r²SCAN+rVV10 gives Hf_Zr in Sc-Zr-Pd compound ScZrPd6 (No. 123) (1 in 4) (remark: doubtful: it includes the strain energy of another functional's geometry) a substitution energy E_sub of -0.2 eV.
SOGGA gives P_Te (next to 2 Cu) in yttrium copper telluride YCuTe2 (No. 10) (1 in 16) a substitution energy E_sub of 0.4 eV.